Crystal & Symmetry & Case & Functional & Remark & Result & experiment \\
\hline
orthorhombic ZrPd$_6$Ga & Cmmm, orthorhombic & chemically ordered, P4/mmm & r2SCAN & - & volume 15.3 Å³/atom & - \\
orthorhombic LaNiO$_3$ & Imma, orthorhombic & - & PBEsol+DMFT & - & largest lasting moment of a d shell in the paramagnet 0.529 μB; largest instantaneous moment of a d shell 1.338 μB; mass enhancement of the quasiparticles 2.570 & - \\
Cu2Sb-type MnAlGe & P4/nmm & -2.25% biaxial strain in the (001) plane, other dimensions held & HSE06 & - & net moment 0.94 μB/atom & unstrained MnAlGe (Cu2Sb type, P4/nmm): saturation moment per atom = 0.567 μB \\
orthorhombic AuRhGeS$_4$ & Imma, orthorhombic & under biaxial strain of -1.5% in the (100) plane & HSE06 & - & volume 18.0 Å³/atom & - \\
tetragonal ScZrTaO$_6$ & P4$_2$nm, tetragonal & applied [001]–[110] shear of +0.75% & r2SCAN & - & mean electron mass 1.49 m_e & - \\
cubic AuSbAs & P2$_1$3, cubic & under 4 GPa pressure & r2SCAN & - & density of states within about 0.4 eV of the Fermi level 0.372 states/eV per atom & - \\
rhombohedral In$_4$Al$_3$P$_4$Bi$_3$ & R3m, rhombohedral & - & PBEsol+D3(BJ) & doubtful: it includes the strain energy of another functional's geometry & energy of formation 0.01 eV/atom & - \\
rhombohedral Pd$_6$S & R$\bar{3}$m, rhombohedral & - & r2SCAN & - & calculated band gap 0.00 eV & - \\
Cu5SnSi & P4/mmm & -3% uniaxial strain along [110] & PBEsol & - & volume 13.6 Å³/atom & - \\
orthorhombic CsY$_2$F$_7$ & Cmmm, orthorhombic & - & TPSS & - & calculated band gap 7.42 eV & - \\
rhombohedral TiVN$_2$ & R$\bar{3}$m, rhombohedral & [11$\bar{2}$0] axis strained uniaxially by +1.2% & WC & - & density of states within about 0.2 eV of the Fermi level 0.549 states/eV per atom; mean Fermi velocity 4.614 10⁵ m/s & - \\
rhombohedral CdLa$_2$MnO$_6$ & R$\bar{3}$, rhombohedral & - & rVV10 & - & net moment 0.30 μB/atom & - \\